First-principles data

## VBr2 in P-3m1
BEEF-vdW results
max. atomic spin moment ms: 2.705 Bohr magnetons